Calculations on the etch step NF3(g) → 3 F (each on 1 Ga) + N (on 1 N), which frees N2 (NF3 breaking its N-F bond) on bare (10-10) surface of GaN (cell area 0.99 nm²) with r2SCAN+rVV10 yield a F-N distance at the transition state (a bond that the reaction breaks) of 1.63 Å and a lower bound on the transition state's imaginary frequency of 260 cm-1.